formula, space group, method, valence spin splitting [meV], valence spin splitting coefficient α [eV Å], conduction spin splitting [meV], conduction spin splitting coefficient α [eV Å]
Na₂TlInS₄, P2/m, r²SCAN with spin–orbit coupling, 0.00, 0.00, 0.00, 0.00
C₉H₁₀BF₄NO₂, P1̄, r²SCAN with spin–orbit coupling, 0.00, 0.00, 0.00, 0.00